HSE06 ΔSCF on r2SCAN+rVV10 geometries run on Al2O3 (amorphous, 7.2 surface OH per nm²), surface Al atom (bonded to 5 O, and to O of the adsorbate; 1.9 Å below the adsorbate-free surface's top heavy atom) beside intact adsorbed EtCOOH, adsorbate coverage of 0.90 per nm² (remark: one small patch, and a learned potential made the glass; the surface is metastable, as it has a lower form) finished: Al 2p3/2 binding energy shift relative to the substrate peak = 0.70 eV
PBEsol ΔSCF on r2SCAN+rVV10 geometries run on clean RuAl(110) surface, surface Al atom (bonded to 6 Ru and 3 Al, and to 2 C and Ru of the adsorbate; 0.1 Å below the adsorbate-free surface's top heavy atom) beside intact adsorbed tricarbonyl(2,3-dimethylbutadiene)ruthenium, adsorbate coverage of 1.00 per nm² (remark: its lab check passed, but had no case like this; at best metastable, as a reacted form is lower) finished: Al 2p3/2 binding energy shift relative to the substrate peak = 0.72 eV